Simulation summary

compound & space group & method & remark & calculated band gap [eV] \\
\hline
Ag$_2$CdGeSeTe$_3$ & Cm & HSE06 & - & 0.6 \\
Ni$_2$PdS$_4$ & Fd-3m & HSE06 & - & 0.0 \\
UBr3Cl & #12 & HSE06 & - & 2.7 \\
F$_5$LiRu & C2/c & r2SCAN & - & 0.8 \\
PdSnSrZn$_2$ & Imm2 & r2SCAN & - & 0.0 \\
Rh$_3$TaZr$_2$ & Immm & r2SCAN & - & 0.0 \\
SrCo2Ge2 & I4/mmm & r2SCAN & - & 0.0 \\
Al$_2$Mg$_2$Zn$_{15}$ & R-3m & r2SCAN & - & 0.0 \\
In5Se5Cl & P21/m & HSE06 & - & 1.4 \\
CeAg3F8 & #166 & HSE06 & - & 0.0 \\
NiNpO$_6$Pd & P-31c & HSE06 & - & 2.5 \\
HfNa$_2$Np$_2$S$_6$ & C2/m & HSE06 & - & 1.3 \\
Mg$_2$P$_4$SiSn & I-4 & HSE06 & - & 2.3 \\
DyNiBi & F-43m & HSE06 & 4f levels left out & 0.3 \\
K$_2$FeF$_5$·H$_2$O & C2/c & HSE06 & - & 5.1 \\
Ba$_2$HfSe$_4$ & I4/mmm & HSE06 & - & 1.2 \\